DFT results

## orthorhombic HfTiNbN3 (#65)
MACE-MPA-0 (machine-learned potential) results
bulk modulus K: 279 GPa

## Mn3FeCr8O16 (Cm)
PBE+U results
largest local spin magnetic moment μ_spin: 4.570 Bohr magnetons